1. diamond cubic silicon, C_i–F_i pair, charge 0, Cs symmetry, local vibrational mode: the 3rd highest of 3, mainly a stretch of Si-F: HSE06 at r2SCAN's lattice harmonic vibrational frequency (64-site supercell, single k-point) 723 cm-1
2. hydroxylated (101) face of α-cristobalite SiO2 with 4.9 OH nm⁻² present as single silanols, band of the O-H stretch of hydrogen-bonded OH bonded to Si (one mode per cell) at the reacting site after the step O-HfCl3* + H2O → O-HfCl2(OH)* + HCl (earlier: HfCl4 binds at O-H and loses Cl as HCl), cell area 1.6 nm²: r2SCAN+rVV10 (remark: such values missed their lab check in r2SCAN+rVV10; the product may have lower forms) harmonic normal-mode frequency 3408 cm-1, harmonic frequency with H replaced by D 2489 cm-1